DFT results

Mo substituting for Cu at the Σ5 (310)[001] symmetric tilt grain boundary in fcc Cu (one Mo atom per 0.20 nm² of boundary, pulled along its normal at 0 K with the lateral lattice held, 40-site bicrystal 3.6 Å across at its narrowest with boundaries 12 Å apart) was studied in DFT-PBEsol (remark: not checked against measurements), where its change in peak tensile stress relative to the pristine grain boundary equals 25.8 %.